Task: estimate the r2SCAN+rVV10 result for CrAsS3 (space group Pnma) (at 300 K).
Answer: phonon frequency at 50% of cumulative κ_lat (grain size 100 nm) 98 cm^-1 and phonon frequency at 90% of cumulative κ_lat (grain size 100 nm) 174 cm^-1